Simulation summary

[LAK ΔSCF on r2SCAN geometries] a-InZnO (In:Zn = 5:1), O atom (neighbours In at 2.10 Å (which has 6 O), In at 2.11 Å (5 O), In at 2.14 Å (6 O); 2.56 Å from the defect) at an O vacancy holding two H (charge 0; as two H on metals; the missing O was bonded to 3 In; nearest metals In at 2.0 Å, In at 2.3 Å, In at 2.5 Å, Zn at 2.9 Å and In at 3.4 Å) (remark: not checked against measurements; a learned potential made the glass): XPS chemical shift ΔE_b of the O 1s level relative to its mean in the defect-free film = -0.84 eV
[r2SCAN with HSE06 band edges] CaF2 (Fm-3m), interstitial Au (remark: a lower state may be missing; the guest may have taken a host atom's site; spin-orbit coupling matters here, and is left out; less sure for a partly filled d or f shell; an unsure finite-size correction; the carriers may be the host's own; a charge may not be stable; the host's gap may be too narrow): (+3/+2) charge transition level above the VBM = 1.73 eV, (+3/+2) charge transition level below the CBM = 7.72 eV
[optB88-vdW//rev-vdW-DF2] AlH(CH3)2* dissociation into Al(CH3)2* and H* on Al-terminated Al3Ta(110) with 7.2 preadsorbed Br atoms per nm², supercell area of 1.4 nm² (remark: the same calculation in rev-vdW-DF2 missed its lab check on clean surfaces' barriers; the layer has a lower arrangement that the search missed; the barrier may be too high, as the path starts above the reactants' lowest state; the saddle has no imaginary mode on a rigid slab; the surface itself rearranges; counts from the reactant's rearranged layer; the top may be too high, as its layer is in a higher form than the reactant's; may include a further rebuilding of the surface; any barrier to entering the layer is left out): transition-state energy referenced to the vapour-phase reactant = 0.07 eV
[LAK ΔSCF on r2SCAN geometries] amorphous mixed oxide of indium, gallium and zinc in the atomic proportions 2:3:1, O atom (neighbours Ga at 1.87 Å (which has 5 O), Ga at 1.92 Å (4 O), Zn at 2.05 Å (5 O); 2.42 Å from the defect) at an O vacancy holding one H (charge -1; as H on metal; the missing O was bonded to 1 In, 2 Ga and 1 Zn; nearest metals Zn at 1.6 Å, Ga at 2.0 Å, Ga at 2.1 Å, In at 2.5 Å and Ga at 2.9 Å) (remark: not checked against measurements; a learned potential made the glass; it may ionize in a larger cell; metals trap two of the electrons, and in HSE06 such forms are almost never as stable as charge +1; without the cell's charged background, about 0.2 eV higher per unit of positive charge): XPS chemical shift ΔE_b of the O 1s level relative to its mean in the defect-free film = -0.11 eV
[r2SCAN+rVV10] isolated Ta adatom on Mo(110) under 1.5% biaxial compressive strain (remark: this method missed its lab check on metal adatoms): atomic adsorption energy with respect to the isolated atom (negative means binding) = -7.016 eV
[binary-encounter-Bethe (BEB) theory on G0W0 levels//ωB97X-D3(BJ)] gaseous AuO, name: gold monoxide (remark: not checked against measurements): electron-impact ionization rate constant (Maxwellian EEDF, T_e = 2 eV) = 2.1e-16 m³/s, electron-impact ionization rate constant (Maxwellian EEDF, T_e = 3 eV) = 1.8e-15 m³/s, electron-impact ionization rate constant (Maxwellian EEDF, T_e = 5 eV) = 1.2e-14 m³/s, electron-impact ionization rate constant (Maxwellian EEDF, T_e = 10 eV) = 5.8e-14 m³/s
[HSE06 hybrid DFT] zinc-blende GaP (F-43m), Ti on Ga's site, charge -1, spin 1, about Td symmetry, nucleus: P with 4 Ga at 2.35 to 2.36 Å, 5.97 Å from the atom with the most spin, mean of 12 alike (remark: the isotropic part lacks core polarization): isotropic component of the phosphorus-31 hyperfine tensor = 3.04 MHz, b(³¹P) (A∥ = a + 2b) = 0.39 MHz
[ωB97M-V//ωB97X-D3(BJ)] product complex of the gas-phase protolysis Mo((CH3)3CN)2(N(CH3)2)2 + CH3OH → Mo((CH3)3CN)2(N(CH3)2)(CH3O) + HN(CH3)2, singlet spin state (remark: not checked against measurements): H(298 K) − ΣH(free reactants, 298 K) = -65.4 kJ mol⁻¹
[HSE06 on r2SCAN geometries] amorphous In-Ga oxide (In:Ga = 1:2), Ga atom (neighbours O at 1.82, 1.88 and 1.98 Å; H at 2.13 Å; nearest metal Ga at 3.06 Å; 1.82 Å from the defect) with the most spin in its sphere at an O vacancy holding one H (charge 0; as H on metal; the missing O was bonded to 1 In and 2 Ga; nearest metals Ga at 1.8 Å, Ga at 1.9 Å, In at 2.5 Å, In at 3.3 Å and Ga at 3.4 Å) (remark: a learned potential made the glass; this form is never the stable one in HSE06): integrated s spin density within the atom's PAW sphere = 0.117 electrons, atomic p spin population (PAW sphere) = 0.093 electrons, d contribution to the atomic spin moment inside the PAW sphere = 0.008 electrons
[r2SCAN meta-GGA] trivalent Si center back-bonded to two Si atoms and one O atom near the Si(001)/Al2O3 interface, 0.6 Å into the Si from interface 1, the upper (001) face of Si against Al2O3, total charge 0, reaction: Si• + HCl → Si-Cl + H (remark: one path at one site in one model; not checked against measurements): ΔE(∞), reactants and products each at infinite separation = 1.00 eV
[r2SCAN with a full core hole] amorphous Ga-Zn oxide (Ga:Zn = 2:1), O atom (neighbours Ga at 1.83 Å (which has 4 O), Zn at 1.86 Å (4 O), Zn at 1.95 Å (4 O)), defect-free, quenched sample 6, 1 eV broadening, energy scale calibrated to ZnO's measured peak (remark: such values missed their lab check; a learned potential made the glass): O K-edge absorption threshold (taken at a cross-section of 0.25 Mb) = 532.20 eV, centroid energy of the O K-edge absorption spectrum between 528 and 548 eV = 538.84 eV, energy of the 1st of 3 peaks in the oxygen K-edge X-ray absorption spectrum = 533.7 eV, photon energy of O K-edge absorption peak 2 of 3 = 536.0 eV, O K-edge XAS peak energy E_peak (3rd of 3) = 538.4 eV
[HSE06 on r2SCAN geometries] a-InGaO (In:Ga = 1:5), O atom (bonded to 1 In and 2 Ga; 2.96 Å from the defect) at an O vacancy holding one H (charge +1; as H on metal; the missing O was bonded to 3 Ga; nearest metals Ga at 1.9 Å, Ga at 2.1 Å, Ga at 2.4 Å, Ga at 3.4 Å and Ga at 3.6 Å) (remark: such values missed their lab check; a learned potential made the glass; includes a lasting rearrangement of the glass): ¹⁷O NMR quadrupolar coupling parameter C_Q = 4.38 MHz